Computed values

- Sr2ZrAlO6 in Fm-3m, Sn_Zr, 1-in-4 replacement: r²SCAN+SOC mean density of states in a window of roughly ±0.4 eV centred on E_F 0.480 states/eV per atom
- HfTi2In in P4/mmm, neutral O_i, 32-atom simulation cell: HSE06 mean density of states in a window of roughly ±0.4 eV centred on E_F 0.734 states/eV per atom